First-principles data

## (0 1 0) SnGe₂N₄ surface in P2₁/m, d_slab = 8.1 Å
DFT (PBE) results
electron affinity: 5.59 eV

## Pt2Al3 in P-3m1
LAK results
density of states within about 0.4 eV of the Fermi level: 0.170 states/eV per atom

## (112̄0) ordered AlP₀.₅Sb₀.₅ surface in P3m1, d_slab = 14.3 Å
HSE06@PBE results
ionization energy: 5.03 eV

## (0 0 1) FeMoSi₂ surface in P2₁, d_slab = 14.0 Å
DFT (PBEsol) results
work function: 3.93 eV